Task: estimate the hybrid DFT (HSE06) result for TlCuThTe3 (Pnma).
Answer: calculated bandgap energy 1.31 eV

Task: estimate the DFT (PBEsol) result for HfTaCP (P6̄m2, hexagonal).
Answer: calculated bandgap energy 0.00 eV